Calculated properties

compound; case; theory; remark; result
a-SiO2 (4.1 OH/nm²); "etch step (*O)SiF3 + Cl2(g) → *OCl + SiClF3(g) (Cl2 breaking the last Si-O back bond; once the site has reacted with 1 HF), initial d(Si-F) = 1.56, 1.57, 1.58 Å and d(Si-O) = 1.59 Å at the reacting Si, 1.59 Å bond broken, cell area 1.45 nm²"; HSE06-D3(BJ)//r2SCAN+rVV10 with a ωB97M-V cluster correction; "not checked against measurements; one patch of a glass that a learned potential made; one site of one small amorphous model; the surface is metastable, as it has a lower form"; "adsorption energy ΔE_ads of the unreacted species (more negative = more strongly bound) -0.33 eV; E(separated products) − E(separated reactants) 1.55 eV; energy of the adsorbed products relative to the separated reactants 1.15 eV; desorption energy of the gas-phase product 0.40 eV"
bare monoclinic HfO2(001); ordered monolayer of the carboxylic acid C8H8O2 (R-COOH → RCOO* + H*, R = benzyl, H* on a surface anion), 2.53 molecules per nm², 2 per cell; rev-vdW-DF2; "not checked against measurements; the surface may rebuild to a lower form; includes a rearrangement of the surface"; "per-molecule reaction energy ΔEr (from the uncoated surface and gaseous reactant, ΔEr < 0 favorable) -3.06 eV; energy change per unit area on reaction of the gas with the uncoated surface (negative if energy is released) -7.7 eV/nm²"
alpha-Al2O3; defect pair of a N-on-O substitution and a Zr-on-Al substitution, charge +1, spin 1/2, about C1 symmetry, nucleus: O with 3 Al at 1.85 to 2.01 Å and 1 Zr at 1.97 Å, 4.07 Å from the atom with the most spin; DFT-HSE06; -; "¹⁷O A-tensor eigenvalue of smallest magnitude -1.75 MHz; ¹⁷O principal hyperfine coupling constant (middle by magnitude) -1.87 MHz; largest-magnitude principal value of the ¹⁷O hyperfine tensor -10.8 MHz; core correction A1c to the ¹⁷O Fermi-contact hyperfine coupling 2.38 MHz"
individual S atom on the (111) surface of Rh; -; transition-state theory on PBEsol; the same calculation in r2SCAN+rVV10 missed its lab check on barriers; "hopping rate per path in the easiest direction at 25 °C 18000 s⁻¹; hopping rate per path in the easiest direction at 100 °C 930000 s⁻¹; hopping rate per path in the easiest direction at 250 °C 8.3e+07 s⁻¹; hopping rate per path in the easiest direction at 400 °C 1e+09 s⁻¹"